Mn2Ga2S5 (P-3m1) was studied in r2SCAN+rVV10, where its modulus of rigidity (G) equals 26 GPa and its Young's modulus equals 65 GPa.
NaBa$_{2}$Y$_{3}$Ag$_{3}$Te$_{9}$ (Cmcm) was studied in PBEsol, where its modulus of rigidity (G) equals 17 GPa and its Young's modulus equals 43 GPa.
Pt2Ga3Al (Pn-3m) was studied in r2SCAN, where its modulus of rigidity (G) equals 30 GPa and its Young's modulus equals 83 GPa.
Within r2SCAN, Y$_{6}$Hf$_{5}$N$_{9}$ (R-3m) is found to have a modulus of rigidity (G) of 131 GPa and a Young's modulus of 318 GPa.
Within r2SCAN, InB$_{4}$O$_{6}$ (R-3) is found to have a modulus of rigidity (G) of 19 GPa and a Young's modulus of 49 GPa.
Within r2SCAN+U, CoSbO4 (P-421m) is found to have a modulus of rigidity (G) of 106 GPa and a Young's modulus of 273 GPa.
InGa$_{3}$S$_{5}$ (R32) was studied in r2SCAN+rVV10, where its modulus of rigidity (G) equals 20 GPa and its Young's modulus equals 50 GPa.
La$_{3}$Bi$_{5}$O$_{8}$I$_{4}$Cl$_{4}$ (Pmm2) was studied in r2SCAN+rVV10, where its modulus of rigidity (G) equals 26 GPa and its Young's modulus equals 66 GPa.